Computed values

Within HSE06, La on Hf's site in a stack of monoclinic HfO2(001) between Ti3AlC(001) electrodes (8.3 Å from the electrode's outer plane at interface 2, in the monoclinic HfO2, at a site bonded to 7 O, 7.5×10¹³ per cm²) (remark: one site in one model; run without spin) is found to have a q at EF of the electrode of -1 e, a defect-induced gain in Bader electrons of the electrode of -0.21, a shortest bond distance from the La atom, to a neighboring O of 2.24 Å and a Bader charge on La of 2.19 e.
Within r²SCAN+rVV10, a single Ru adatom on Co(0001) with Cr in a quarter of its top layer (remark: not checked against measurements; functionals disagree on its spin; the added element's arrangement is assumed) is found to have a lowest-barrier direction's hop activation energy of 0.643 eV.
atomic H on I-precovered Mo(110) (6.2 I/nm²) (slab cell with a surface area of 1.12 nm²) was studied in rev-vdW-DF2 (remark: this method missed its lab check on clean surfaces), where its ΔEf (vs. H2(g)) equals -0.60 eV and its shift in adsorption energy vs. the clean surface (positive if weaker) equals 0.11 eV.
A C atom (bonded to H and 2 C, and to Ni of the surface) of intact adsorbed MgCp2 on bare NiAl(110) (coverage 1.08 per nm²) was studied in r²SCAN ΔSCF on r²SCAN+rVV10 geometries (remark: its lab check passed, but had no case like this; partly dissociated, with a bond stretched by over 18%), where its C 1s BE (vs. EF, one-point calibration to experiment) equals 284.01 eV.
Within CCSD(T)//PBE0-D3(BJ), the gas-phase reaction Ge(OtBu)2 → Ge(OtBu) + OtBu (remark: not checked against measurements) is found to have a bond dissociation enthalpy (BDE) at 298 K of 392.0 kJ mol⁻¹.
monoclinic HfO2, space group P21/c (on a (101) polar-phase template at -1% epitaxial strain, each phase in its own minimum-energy orientation) was studied in r²SCAN+rVV10 (remark: the monoclinic phase is strongly distorted), where its effective coordination number of Hf equals 6.0, its average bond length of Hf equals 2.100 Å, its effective coordination number of O equals 3.1 and its average bond length of O equals 2.104 Å.
Within r²SCAN ΔSCF on HSE06 geometries, an O atom (bonded to 1 O at 1.42 Å and 2 Hf at 2.03 to 2.16 Å; bonded to the added O; 0.1 Å into the orthorhombic HfO2 from the interface) at interstitial O (charge 0; 1.3 Å into the amorphous SiO2 from the interface) in a stack of layer of (100)-oriented o-HfO2 with an amorphous SiO2 underlayer (remark: atoms' shifts narrowly missed their lab check; one small model of the interface) is found to have an O 1s core-level shift (CLS) referenced to the same atom in the defect-free cell of 1.48 eV.
a complex of added H and an N dangling bond (two Si nearest neighbors) in the vicinity of the Si4O5N2/Si(001) interface (3.7 Å into the a-Si4O5N2 from interface 2) was studied in HSE06 (remark: one site in one model), where its spin-only total magnetic moment of the supercell, charge state 0 equals 0.00 Bohr magnetons.
Within B2GP-PLYP-D3(BJ)//ωB97X-D3(BJ), the gas-phase dissociative electron attachment e⁻ + GaF2(OH) → GaF(OH)⁻ + F (remark: not checked against measurements) is found to have a thermodynamic threshold (T = 0 K) of 2.80 eV.
Within a collision-limit estimate on r²SCAN-D4//PBE0-D3(BJ), the gas-phase reaction WPhCl5 → WCl5 + Ph (remark: not checked against measurements; spin-orbit coupling is treated only roughly) is found to have an upper limit of log10 k∞ (k∞ in s⁻¹) at 200 °C of 3.6, an upper limit of log10 k∞ (k∞ in s⁻¹) at 300 °C of 6.3 and an upper limit of log10 k∞ (k∞ in s⁻¹) at 400 °C of 8.2.
Within r²SCAN, an O atom (bonded to 1 In and 2 Ga at 1.84 to 2.17 Å) in low-density amorphous structure of InGaZnO4 at 5.53 grams per cubic centimetre (undefected host, quenched structure no. 1) (remark: such values missed their lab check; a learned potential made the glass) is found to have a C_Q (e²qQ/h) of ¹⁷O of 4.44 MHz and a quadrupolar asymmetry parameter ηQ of 0.34.
the gas-phase dissociative electron attachment e⁻ + InMe2(OMe) → InMe2 + OCH3⁻ was studied in r²SCAN-D4//ωB97X-D3(BJ) (remark: not checked against measurements), where its thermodynamic threshold (T = 0 K) equals 1.77 eV.
dissociative electron capture by gaseous Ni(CO)3(NH3) to form the Ni(CO)3⁻ anion and neutral NH3 was studied in ωB97M-V//ωB97X-D3(BJ) (remark: not checked against measurements), where its thermodynamic threshold (T = 0 K) equals -0.35 eV.
HfO2:La (18.8 cat%) in the monoclinic P21/c phase with compensating V_O on 4.69% of sites (stress-free, Hf26La6O61 SQS supercell, one configuration) was studied in r²SCAN (remark: not checked against measurements), where its short lattice constant of the pseudocubic cell equals 5.228 Å, its length of the middle pseudocubic axis equals 5.275 Å and its length of the longest pseudocubic cell edge equals 5.368 Å.
An O atom (bonded to 3 In and 1 Ga at 1.90 to 2.32 Å) in In-Ga-O in the amorphous phase (In:Ga at. ratio 3:1) (undefected host, quenched structure no. 3) was studied in r²SCAN with semicore states (remark: such values missed their lab check; a learned potential made the glass), where its C_Q (e²qQ/h) of ¹⁷O equals -2.16 MHz.
Within LAK on r²SCAN geometries, an O atom (bonded to 1 In and 2 Ga; 2.86 Å from the defect) at interstitial H (charge -1; as H on metal; nearest metals Zn at 1.6 Å, Ga at 1.8 Å, Ga at 2.7 Å, Ga at 3.4 Å and Ga at 3.4 Å) in amorphous multicomponent oxide with In, Ga and Zn cations in a mole ratio of 1:4:1 (remark: such values missed their lab check; a learned potential made the glass; usually not the lowest form at this charge) is found to have a C_Q (e²qQ/h) of ¹⁷O of 5.24 MHz.
gaseous RuBr3 (name: ruthenium tribromide) was studied in binary-encounter-Bethe (BEB) theory on Hartree-Fock orbitals with an ωB97M-V threshold (remark: not checked against measurements; Hartree-Fock's electronic state may differ from DFT's), where its electron-impact TICS at 70 eV equals 15.9 Å², its electron-impact TICS at 100 eV equals 15.1 Å², its electron-impact TICS at 200 eV equals 11.6 Å², its electron-impact TICS at 500 eV equals 6.69 Å² and its electron-impact TICS at 1000 eV equals 4.02 Å².
Si-H bond breaking by aqueous OH⁻ etchant on silicon (SiH(SiH3)2-H cluster model) (microsolvated by 3 extra waters, 1 mol/L etchant, associative route, not the most favorable path found) was studied in DLPNO-CCSD(T)/CBS//B3LYP-D4 plus ωB97M-V/SMD solvation (remark: this method missed its lab check), where its largest free energy barrier at 25 °C measured from the reactants or any preceding minimum equals 79.4 kJ mol⁻¹.
the gas-phase dissociative ionization e⁻ + BMe(NH3) → BMe + NH3⁺ + 2 e⁻ was studied in PBE0-D3(BJ)//ωB97X-D3(BJ) (remark: not checked against measurements), where its thermodynamic threshold (T = 0 K) equals 10.51 eV.
Within harmonic transition-state theory on r²SCAN+rVV10//rev-vdW-DF2, the reaction Ru(dmbd)(CO)3* → Ru(CH3C(CH)C(CH2)CH3)(CO)3* + H* on Ru/Si-terminated CsCl-type RuSi(110) (dmbd: 2,3-dimethylbutadiene) (remark: the same calculation in rev-vdW-DF2 missed its lab check on barriers; the barrier may be too low, as DFT didn't follow the whole path) is found to have a log10 of the forward rate coefficient in s⁻¹ at 200 °C of 2.6, a log10 of the forward rate coefficient in s⁻¹ at 300 °C of 4.4, a log10 of the forward rate coefficient in s⁻¹ at 400 °C of 5.7, a log10 of the site-normalized backward rate constant in s⁻¹ at unit coverages, 300 °C of -4.2 and a log10 of the fraction of gas-phase collisions with the surface that lead to reaction at 300 °C of -4.7.
CCHCC(a) → CHC(a) + C2(a), IrAl(110), Al/Ir termination was studied in rev-vdW-DF2, where its carbon–carbon distance in the transition structure (bond being broken) equals 2.02 Å, its modulus of the imaginary harmonic frequency of the transition structure on a rigid slab equals 390 cm⁻¹, its net Bader charge of the adsorbate at the transition state equals -1.95 e and its zero-point energy contribution to the forward activation barrier equals -0.06 eV.
the reaction 13/2 [Al(N(CH3)2)3]2(g) + 12 Ti(CH3)Cl3(g) → Ti3Al(s) + 12 Al(N(CH3)2)2(CH3)(g) + 9 TiCl4(g) + 15/2 HN(CH3)2(g) + 15/2 CH3NCH2(g) was studied in rev-vdW-DF2 (remark: this method missed its lab check, putting depositions too far uphill), where its E_elec(products) − E_elec(reactants) equals 22.90 eV, its thermodynamic driving force as ΔG of reaction at 200 °C, each gas at 1 bar equals 6.67 eV, its thermodynamic driving force as ΔG of reaction at 300 °C, each gas at 1 bar equals 3.49 eV and its thermodynamic driving force as ΔG of reaction at 400 °C, each gas at 1 bar equals 0.34 eV.
Within r²SCAN+rVV10, the etch step (*Ge)Si(OH)3 + H2O(g) → *GeH + Si(OH)4(g) (H2O breaking the last Si-Ge back bond; once the site has reacted with 2 H2O) on Si0.5Ge0.5(100)-(2×1), with one H on each dimer atom (at the Si that starts bonded to O at 1.63, O at 1.64, O at 1.64 and Ge at 2.39 Å, whose 2.39 Å bond breaks, 1.22 nm² cell) (remark: one random arrangement of the alloy) is found to have a Si-O distance at the transition state (a bond that the reaction forms) of 1.90 Å, a Ge-H distance at the transition state (a bond that the reaction forms) of 3.12 Å, an oxygen–hydrogen separation in the transition state for the bond that breaks of 1.00 Å and a silicon–germanium separation in the transition state for the bond that breaks of 2.78 Å.
Within optB88-vdW//rev-vdW-DF2, the reaction Ti(CH3)F3* + H* → TiF3* + CH4* on Al-terminated γ-TiAl(110) (remark: this method puts whole depositions too far uphill) is found to have a ΔE of reaction with adsorbates at infinite separation of 0.54 eV.